First-principles data

An O atom (bonded to 2 In and 2 Ga; 2.98 Å from the defect) at an O vacancy (charge 0; the missing O was bonded to 1 In, 1 Ga and 2 Zn; nearest metals Zn at 1.4 Å, Zn at 1.7 Å, In at 2.3 Å, Ga at 2.7 Å and Ga at 3.1 Å) in amorphous InGaZnO4 (cooled at 3 K/ps) was studied in r2SCAN meta-GGA (remark: such values missed their lab check; a learned potential made the glass; includes a lasting rearrangement of the glass), where its ¹⁷O C_Q equals -4.26 MHz and its electric field gradient asymmetry parameter equals 0.89.